First-principles data

When the reactant complex of the gas-phase protolysis WBr5 + (CH3)2NNH2 → W(CH3N(CH3)NH)Br4 + HBr (doublet) is calculated with ωB97X-D3(BJ), the W-Br distance (bond that the reaction breaks) is 2.48 Å, the W-Br Mayer bond order (bond that the reaction breaks) is 1.02, the H-N distance (bond that the reaction breaks) is 1.02 Å, the H-N Mayer bond order (bond that the reaction breaks) is 0.92, the W-N distance (bond that the reaction forms) is 2.16 Å and the W-N Mayer bond order (bond that the reaction forms) is 1.08.